antiperovskite lithium oxybromide by r2SCAN -> total magnetic moment per atom 0.0 μB/atom
monoclinic SbPSe3 in Cc by r2SCAN+rVV10 -> total magnetic moment per atom 0.0 μB/atom
tetragonal In4GeO4 in I-4 by r2SCAN -> total magnetic moment per atom 0.0 μB/atom
orthorhombic intermetallic YCu3Ga2 in Cmmm by r2SCAN -> total magnetic moment per atom 0.0 μB/atom
Hg3PoF6 in P1 by optB86b-vdW -> total magnetic moment per atom 0.0 μB/atom
monoclinic BaHf2S4 (barium hafnium sulfide) in P2/m by r2SCAN+rVV10 -> total magnetic moment per atom 0.0 μB/atom
trigonal LuCdCI in P-3m1 by r2SCAN+D4 -> total magnetic moment per atom 0.0 μB/atom
trigonal LaThN2Cl in P3m1 by r2SCAN -> total magnetic moment per atom 0.0 μB/atom
tetragonal intermetallic CaMgPd2 in P4/mmm by r2SCAN -> total magnetic moment per atom 0.0 μB/atom
monoclinic cadmium tetraphosphide in P2_1/c by HSE06 -> total magnetic moment per atom 0.0 μB/atom
orthorhombic K2HgTe2 (potassium mercury telluride) in Ibam by r2SCAN+rVV10 -> total magnetic moment per atom 0.0 μB/atom
Ni2Pt3ZnH2 in P4/mmm by PBE -> total magnetic moment per atom 0.0 μB/atom
tetragonal Mg2RhPdSb2 (magnesium rhodium palladium antimonide) in P-4m2 by r2SCAN -> total magnetic moment per atom 0.0 μB/atom
Ca7Zn4Ga4 in P-43m by r2SCAN+rVV10 -> total magnetic moment per atom 0.0 μB/atom
hexagonal NaNiAsH in P-6m2 by r2SCAN -> total magnetic moment per atom 0.0 μB/atom
trigonal CsWAsO6 in P312 by r2SCAN -> total magnetic moment per atom 0.0 μB/atom
tetragonal Ba2HfS4 (barium hafnium sulfide) in I4/mmm by HSE06 -> total magnetic moment per atom 0.0 μB/atom
monoclinic Tl4(IO3)I3 in Cm by r2SCAN+rVV10 -> total magnetic moment per atom 0.0 μB/atom
hexagonal HfBeC (hafnium beryllium carbide) in P-6m2 by r2SCAN -> total magnetic moment per atom 0.0 μB/atom
tetragonal intermetallic La2ScIn in P4/mmm by r2SCAN -> total magnetic moment per atom 0.0 μB/atom
triclinic mercury(I) perrhenate in P-1 by r2SCAN+rVV10 -> total magnetic moment per atom 0.0 μB/atom
tetragonal LiAgHgI4 (lithium silver mercury iodide) in I-4 by r2SCAN+rVV10 -> total magnetic moment per atom 0.0 μB/atom
monoclinic BiSbF6 in Pm by r2SCAN -> total magnetic moment per atom 0.0 μB/atom
BSeBr in Pnma by r2SCAN+D4 -> total magnetic moment per atom 0.0 μB/atom